| Crystal | Symmetry | Functional | Calculated energy gap including spin-orbit interaction [eV] | observed |
|---|---|---|---|---|
| YTiAu6 | Pmm2 | DFT (r2SCAN) | 0.00 | - |
| MgPdPtIn | F$\bar{4}$3m | DFT (r2SCAN) | 0.00 | - |
| HfAgZn | P$\bar{6}$m2 | DFT (r2SCAN) | 0.00 | - |
| PdTeSe | P3m1 | r2SCAN+rVV10 | 0.00 | - |
| Mg$_2$CoRhSb$_2$ | Ibam | DFT (r2SCAN) | 0.00 | - |
| Ba$_3$SrSn$_4$O$_{12}$ | Pmmm | hybrid DFT (HSE06) | 2.65 | - |
| WMo$_3$Te$_4$S$_4$ | P$\bar{6}$m2 | hybrid DFT (HSE06) | 0.00 | - |
| spinel HgCr$_2$Se$_4$ | - | DFT (r2SCAN) | 0.00 | optical gap 0.84 eV (spinel, 298 K) |
| CoNiPt$_2$ | Pmmm | DFT (r2SCAN) | 0.00 | - |
| Zr$_3$Fe$_8$Sn | R3m | DFT (r2SCAN) | 0.00 | - |
| Sr$_3$Bi$_2$O | Pbam | r2SCAN+rVV10 | 0.00 | - |
| Ag$_2$GaTe$_3$ | Cc | hybrid DFT (HSE06) | 0.00 | - |
| Hf$_3$AlN | Cmcm | DFT (r2SCAN) | 0.00 | - |
| Hf$_7$TiO$_{16}$ | P1 | hybrid DFT (HSE06) | 4.74 | - |
| LaAuGa$_2$Al | Imm2 | DFT (r2SCAN) | 0.00 | - |
| Ac4BCl5 | Immm | hybrid DFT (HSE06) | 0.00 | - |